DFT results

DFT-HSE06 predicts that O(C) in 4H-SiC (lowest-energy configuration for each charge state) (remark: a charge isn't stable at this strain; not checked against measurements) has a change in formation energy at -2% biaxial strain in the (001) plane (charge +1, Fermi level at the valence band top) of 189 meV.
DFT-HSE06 gives V(O)–V(Al) in rhombohedral LaAlO₃ (lowest-energy configuration for each charge state) (remark: rough, as the host's stress is far from linear; it may have changed its form; not checked against measurements) a change in formation energy at -2% biaxial strain in the (001) plane (charge -3, Fermi level at the valence band top) of 98 meV.